Calculated properties

Calculations on gamma-MoC in P-6m2 with TM yield a volume per atom of 10.3 Å³/atom.
Calculations on Ge1 Mg2 O8 Si2 in C2 with rigid-ion Morse (force field) yield a volume per atom of 9.9 Å³/atom.
With HSE, we obtain for CdSnSTe in Cm a volume per atom of 31.6 Å³/atom.
Calculations on As1 Mn3 Rh1 in P-4m2 with GGA-PBEsol yield a volume per atom of 16.8 Å³/atom.
With r²SCAN, we obtain for ordered Mg0.5Zn0.5Se in P3m1 a volume per atom of 24.5 Å³/atom.
Calculations on Be4 Na1 P3 in R-3m with PET-OMat-S (machine-learned potential) yield a volume per atom of 14.4 Å³/atom.
Calculations on Au1 Ba2 in P-3m1 with PET-OMat-S (machine-learned potential) yield a volume per atom of 53.3 Å³/atom.
With GGA-PBEsol, we obtain for Al1 Ga1 In1 N4 Sc1 in Cm a volume per atom of 10.5 Å³/atom.
Calculations on ordered Mg0.5Cd0.5Sc in P4/mmm with r²SCAN yield a volume per atom of 22.3 Å³/atom.
With GGA-PBEsol, we obtain for Mg1 Sc1 Zr4 in Cmmm a volume per atom of 22.3 Å³/atom.
Calculations on K1 Mg2 Na1 P2 in P4mm with r2SCAN+D3(BJ) yield a volume per atom of 22.7 Å³/atom.
With GGA-PBEsol, we obtain for ordered K2Se0.5Te0.5 in R-3m a volume per atom of 40.4 Å³/atom.
Calculations on Ge1 Ni1 Pd1 in P4/nmm (-1.5% biaxial strain parallel to (110)) with HSE yield a volume per atom of 13.2 Å³/atom.
With GGA-PBEsol, we obtain for ordered Mg0.875Zn0.125O in Cmmm a volume per atom of 9.4 Å³/atom.
Calculations on Cd3 S2 Te1 in I-4m2 with BEEF-vdW yield a volume per atom of 29.9 Å³/atom.
Calculations on ScPd2Sb in I4/mmm with DFT-LDA yield a volume per atom of 16.8 Å³/atom.